formula, system, functional, remark, result
reaction Ru(CO)* → Ru* + CO* on Ru(0001) precovered with 9.8 CO per nm², periodic surface cell of 1.02 square nanometres, RPBE//rev-vdW-DF2, "an adsorbed state may be short-lived; only an estimate, as no saddle converged", "E_TS − E_IS, with the adsorbed reactant as initial state 0.22 eV"
diamond cubic Si, "Co substitutional, charge -1, spin 1, about Cs symmetry, nucleus: Co with 4 Si at 2.31 to 2.33 Å, part of the defect and with the most spin", r2SCAN on HSE06 geometries, not checked against measurements, cobalt-59 electric quadrupole coupling constant eQV_zz/h 58.9 MHz
(0001)-oriented β-Si3N4 functionalized with OH (6.0 nm⁻²) and NH (6.0 nm⁻²), "ordered monolayer of the silanetriol C6H8O3Si (O-H* + R-Si(OH)3 → O-Si(OH)2R* + H2O, R = phenyl)", rev-vdW-DF2, this kind of calculation missed its lab check; the silanes aren't cross-linked, packing density with the lower energy per molecule (2 vs. 4) 2.00 molecules/nm²
OH-terminated amorphous HfO2 (6.7 OH nm⁻²), "reaction O-H* + HfCp(NMe2)3 → O-Hf(C5H5)(NMe2)2* + HNMe2 (HfCp(NMe2)3 = (cyclopentadienyl)tris(dimethylamido)hafnium) at a full inhibitor layer of acetic acid (bound by AcOH + OH* → C2H3O2* + H2O; 6.7 per nm²), less one molecule per cell,, 1.19 nm² periodic slab model", r2SCAN+rVV10, "not checked against measurements; a surface atom is drawn up, over an unknown barrier; one patch of a glass that a learned potential made; other bonds change too; the separated products may be too high", "overall reaction energy, separated reactants to separated products -0.15 eV"
gaseous Si(OH)(OEt), name: ethoxo(hydroxo)silicon, ωB97X-D3(BJ), -, shortest center-to-ligand Si-O distance 1.634 angstrom; longest Si(center)–O(ligand) distance 1.669 angstrom; θ(O–Si–O) 101 deg
SiH3Br on W(110), -, optB88-vdW//rev-vdW-DF2, "the same calculation in rev-vdW-DF2 missed its lab check on binding energies; some starts fell apart, so it may be short-lived", "ΔG of adsorption at 200 °C and a pressure of 10 Pa, harmonic adsorbate model -1.35 eV; ΔG of adsorption at 300 °C and a pressure of 10 Pa, harmonic adsorbate model -1.09 eV; ΔG of adsorption at 400 °C and a pressure of 10 Pa, harmonic adsorbate model -0.84 eV"
5-coordinated surface site of ScF3 (100), "reaction Sc* + 3 F* + C2H6(g) → Sc vacancy + ScF2(C2H5)(g) + HF(g) at a top Sc atom (originally bonded to 5 F), in-plane supercell area: 1.62 nm2", RPBE//r2SCAN+rVV10, r2SCAN+rVV10 missed its lab check on which materials etch; the vacancy's form may be peculiar to r2SCAN+rVV10, overall ΔE per removed atom 7.22 eV
OH-terminated amorphous SiO2 (4.1 OH nm⁻²), "RuO4 adsorbed on a full inhibitor layer of 2,2,6,6-tetramethyl-3,5-heptanedione (enol) (bound by Hthd + OH* → C11H19O2* + H2O; 1.4 per nm²), less one molecule per cell,, 1.45 nm² supercell, gas pressure 10 Pa", transition-state theory on rev-vdW-DF2//r2SCAN+rVV10, not checked against measurements; one patch of a glass that a learned potential made; the slab has a lower form; with estimated vibrations, "log10 of the equilibrium fractional coverage of the molecular (non-dissociated) precursor state at 250 °C, ignoring its reactions -8.5"